With MACE-MPA-0 (machine-learned potential), we obtain for Mg₂HfGeO₆ (R3, no. 146) an E_form of -2.77 eV atom⁻¹.